Q: What does DFT-PBEsol give for the Al solute atom at the (111) surface of cubic Co (space group Fm$\bar{3}$m) (Al adatom attached to the close-packed B-type step (triangular microfacet) of unreconstructed vicinal (332), terrace width 11.3 Å, one Al per 7.3 Å of step)?
A: The Al site moment, m(Al) is 0.0 μ_B.